DFT results

1. Mo(HBr)(NH)Br* → Mo(NH)Br* + HBr* on the Mo/N-terminated β-Mo2N(001) surface: r2SCAN+rVV10//rev-vdW-DF2 (remark: this method puts whole depositions too far uphill; the program warned about an electronic state) reaction energy for separately adsorbed reactants and products -0.17 eV
2. otherwise clean Ge(001)-2×1 at ε∥ = −3.0%, reaction SiH3* → SiH2* + H* (decomposition of an adsorbed fragment; the group's H moves to a surface Ge atom that is three or more bonds from its site, and its Si atom bonds to a surface Ge atom that is two bonds from its site) at the two atoms of one dimer (Ge-SiH3 and Ge-H), 2.41 nm² supercell: r2SCAN+rVV10 (remark: not checked against measurements; a state with two lone dangling bonds may have a lower, spin-polarized form) ΔrE 0.13 eV
3. formation of SiI* and Cl* from adsorbed SiClI on (010)-oriented ScSi with Sc/Si surface termination (Miller indices for c < a < b): r2SCAN+rVV10//rev-vdW-DF2 (remark: not checked against measurements) reaction energy for separately adsorbed reactants and products -1.77 eV
4. CHCCCHCO(ads) → CHCCCHC(ads) + O(ads) on the Ir(100) surface: RPBE//rev-vdW-DF2 (remark: not checked against measurements) reaction energy for separately adsorbed reactants and products 0.52 eV
5. amorphous ZnSnO3, reaction Zn-O + NH3 → Zn-NH2 + H-O of one molecule with one Zn-O bond, at one 2.01 Å bond picked for a low transition state, with the attacked Zn bonded to 4 O, and the leaving O to 2 Sn and 1 Zn at angles of 98° and 132° to the bond: r2SCAN on r2SCAN+rVV10 geometries (remark: the same calculation in r2SCAN+rVV10 missed its lab check on reaction energies; a learned potential made the glass; other bonds change too; the search is unsure in glasses with a metal; the energy may include a settling of the glass) product-state energy with the free molecule plus empty glass as the zero of energy (negative = more stable) 0.86 eV
6. reaction AlCpCl2* → AlCpCl* + Cl* on Al-terminated D023-ZrAl3(110): optB88-vdW//rev-vdW-DF2 (remark: this method puts whole depositions too far uphill) reaction energy for separately adsorbed reactants and products 0.01 eV
7. reaction Al(CH3)(Cp)* → Al(CH3)* + (Cp)* on Al-terminated NiAl(100): RPBE//rev-vdW-DF2 (remark: this method puts whole depositions too far uphill; an adsorbate's ring lies on the surface, and has nearly left its metal) reaction energy for separately adsorbed reactants and products -1.32 eV
8. reaction AlH(acac)* → Al(acac)* + H* on Al/Cu-terminated η2-CuAl(001) (axes b < c < a), acac: acetylacetonate: RPBE//rev-vdW-DF2 (remark: this method puts whole depositions too far uphill) reaction energy for separately adsorbed reactants and products 0.61 eV
9. NH* → H* + N* on NH-precovered Mo(321) (14.4 NH/nm²), supercell area of 1.11 nm²: r2SCAN+rVV10//rev-vdW-DF2 (remark: not checked against measurements; the layer rearranges into a higher form than its reference, and a lower one may exist; the search may have missed a lower arrangement of the layer) reaction energy for separately adsorbed reactants and products -0.52 eV
10. hydroxylated anatase TiO2(001), with 4.7 terminal OH per nm², reaction O-H* + Si2Cl6 → O-Si(SiCl3)Cl2* + HCl (first ligand exchange; SiCl3 = trichlorosilyl), 1.28 nm² cell: r2SCAN+rVV10 (remark: not checked against measurements; other bonds change too) reaction energy from separated reactants to separated products -0.10 eV, pre-desorption reaction energy, from separated reactants to adsorbed products -0.18 eV, desorption energy E_des (gaseous product) 0.08 eV
11. elementary step cyclo[CCHCH2CH2CHCHCH2CH]* + O* -> cyclo[CCH2CH2CHCCHCH2CH]* + OH* on the Pt(111) surface: RPBE//rev-vdW-DF2 (remark: not checked against measurements) reaction energy for separately adsorbed reactants and products -0.20 eV
12. amorphous GaF3 (a-GaF3), ligand transfer F* + Hacac → acac* + HF, which hands acac to a top Ga atom (originally bonded to 5 F), 1.39 nm² supercell: ωB97M-V//r2SCAN+rVV10 (remark: not checked against measurements; one site of one small amorphous model; other bonds change too) energy of the adsorbed product state with respect to the separated reactants -1.10 eV
13. CH2C(C)CH2(ads) → CH2CC(ads) + CH2(ads) on Ni2Al3(10-11) with Al termination: r2SCAN+rVV10//rev-vdW-DF2 (remark: not checked against measurements) reaction energy for separately adsorbed reactants and products 0.34 eV
14. Al(C2H5)2* + CuCl* → Al(C2H5)2Cl* + Cu* reaction on the θ phase of CuAl2, (101) surface, Al/Cu-terminated: RPBE//rev-vdW-DF2 (remark: this method puts whole depositions too far uphill) reaction energy for separately adsorbed reactants and products -0.25 eV
15. reaction Si3H8* → SiH3SiH2* + SiH3* on Ru/Si-terminated CsCl-type RuSi(110) precovered with 2.1 tmm per nm², 0.97 nm² cell, tmm: trimethylenemethane: RPBE//rev-vdW-DF2 (remark: not checked against measurements; an adsorbate has partly split; it may split as it lands; a bond is so stretched that an adsorbate may be little more than its pieces) reaction energy for separately adsorbed reactants and products -0.70 eV
16. La2O3 in non-crystalline form, reaction La-O + H2O → La-OH + H-O of one molecule with one La-O bond, at one 2.39 Å bond selected for low product energy, attacked La coordinated by 6 O, leaving O by 3 La, La–O–La angles of 105° and 106° to the breaking bond: PBE0-D3(BJ) on r2SCAN+rVV10 geometries (remark: the same calculation in r2SCAN+rVV10 missed its lab check on reaction energies; a learned potential made the glass; other bonds change too; the search is unsure in glasses with a metal; the molecule falls apart with no barrier; the attacked bond doesn't fully break) product-state energy with the free molecule plus empty glass as the zero of energy (negative = more stable) -2.18 eV
17. the reaction HfCpCl* → HfCl* + (Cp)* on Si-terminated HfSi(210) (axes b < c < a): optB88-vdW//rev-vdW-DF2 (remark: this method puts whole depositions too far uphill) reaction energy for separately adsorbed reactants and products 1.43 eV
18. H/Si(100)-(2×1) with H-Si-Si-H dimers, etch step (*Si)2(*SiH)CH + H(g) → (*Si)(*SiH)CH2 + *Si• (H• breaking the C-Si back bond, from the C side; C in place of the reacting Si atom), cell area 1.18 nm²: r2SCAN+rVV10 (remark: not checked against measurements) reaction energy ΔEr (product relative to isolated reactants) -1.61 eV
19. CaMgSi2O6 in non-crystalline form, reaction Ca-O + NH3 → Ca-NH2 + H-O of one molecule with one Ca-O bond, one reaction site selected for a low transition state, bond length 2.38 Å, 5 O on the attacked Ca, 1 Si and 3 Ca on the leaving O, angles to that bond at O of 112°, 118° and 136°: PBE0-D3(BJ) on r2SCAN+rVV10 geometries (remark: the same calculation in r2SCAN+rVV10 missed its lab check on reaction energies; a learned potential made the glass; other bonds change too; the search is unsure in glasses with a metal) product-state energy with the free molecule plus empty glass as the zero of energy (negative = more stable) 0.62 eV
20. the reaction ZrCpCl3* → Zr(cyclo[CCHCHCHCH])Cl3* + H* on Si-terminated ZrSi2(021) (axes c < a < b): rev-vdW-DF2 (remark: this method puts whole depositions too far uphill) reaction energy for separately adsorbed reactants and products -0.19 eV
21. α-cristobalite SiO2(101) surface with 4.9 single silanol groups/nm², reaction O-AlMeCl* + N2H4 → O-AlCl(NHNH2)* + CH4 (co-reactant's ligand exchange; following O-H* + AlMe2Cl → O-AlMeCl* + CH4; the grafted Al is bonded to one O and one OH of the surface), cell area 1.63 nm²: RPBE//r2SCAN+rVV10 (remark: not checked against measurements) reaction energy from separated reactants to separated products -0.66 eV, energy of the separated products relative to the separated reactants for the best site identified -0.98 eV, pre-desorption reaction energy E_rxn (vs. separated reactants) -0.57 eV, desorption energy of the gaseous byproduct -0.09 eV
22. elementary step HCO* → CH* + O* on δ-phase Ni2Si(100) in the b < a < c axis setting (Ni termination) with Si pre-adsorbed at 15.3 per nm², supercell area of 1.05 nm²: optB88-vdW//rev-vdW-DF2 (remark: not checked against measurements) reaction energy for separately adsorbed reactants and products -1.99 eV
23. reaction Co(CH2CHCH2)* + H* → Co* + CH3CHCH2* on Co/Si-terminated CoSi2(110): optB88-vdW//rev-vdW-DF2 (remark: this method puts whole depositions too far uphill) reaction energy for separately adsorbed reactants and products -0.96 eV
24. (110) facet of MgF2, ligand transfer F* + SOCl2 → Cl* + SOFCl, which hands Cl to a top Mg atom (originally bonded to 5 F), 1.58 nm² supercell: rev-vdW-DF2//r2SCAN+rVV10 (remark: not checked against measurements; the product has a lower form) reaction energy from the separated reactants to the separated products 1.19 eV, desorption energy of the product molecule 1.07 eV